Computed values

Calculations on the F-decorated Σ3(112)/[1-10] STGB in fcc-Ir (substitutional solute on the Ir site, 1.38 atoms nm⁻²) with PBEsol+SOC + Landauer transport (remark: the same calculation in r2SCAN missed its lab check on pure metals' clean boundaries; may not be converged) yield a specific resistance added to the clean boundary's of 0.056 fΩ m², a specific resistance of 0.658 fΩ m², a mean electron reflection probability of 55.5 % and a Landauer conductance per area of 0.8447 ×10¹⁵ S/m². With LAK + Landauer transport, we obtain for Ti solute at the Σ5 (310)[001] STGB in bcc W (substitutional solute on the W site, 6.3 atoms nm⁻²) (remark: the same calculation in r2SCAN missed its lab check on pure metals' clean boundaries; the solute hardly binds there; the solute's site lies off the boundary plane; may not be converged) a specific resistance added to the clean boundary's of 0.63 fΩ m², a specific resistance of 1.91 fΩ m², a mean electron reflection probability of 59.4 % and a Landauer conductance per area of 0.3110 ×10¹⁵ S/m². Calculations on substitutional Sn on Ru sites at the Σ3 (111)[1-10] STGB in CsCl-structured RuAl (3.24 at/nm² of solute) with LAK + Landauer transport (remark: the same calculation in r2SCAN missed its lab check on pure metals' clean boundaries; the solute hardly binds there; the solute's site lies off the boundary plane; may not be converged) yield a specific resistance added to the clean boundary's of 0.37 fΩ m², a specific resistance of 1.90 fΩ m², a mean electron reflection probability of 72.5 % and a Landauer conductance per area of 0.3818 ×10¹⁵ S/m². With LAK + Landauer transport, we obtain for Ta at the Σ9 (111)/(-1-15)[1-10] asymmetric tilt grain boundary in fcc Cu (substitutional solute on the Cu site, 3.01 atoms nm⁻²) (remark: the same calculation in r2SCAN missed its lab check on pure metals' clean boundaries; a lower structure may exist; the solute changed the boundary's structure; may not be converged) a specific resistance added to the clean boundary's of 0.3 fΩ m², a specific resistance of 0.446 fΩ m², a mean electron reflection probability (incident from the (111) grain) of 33.0 %, a mean electron reflection probability (incident from the (-1-15) grain) of 33.7 % and a Landauer conductance per area of 0.7476 ×10¹⁵ S/m².